r2SCAN meta-GGA gives CuFe<sub>2</sub>InSe<sub>4</sub> (I-42m) an average volume per atom of 23.5 Å³/atom.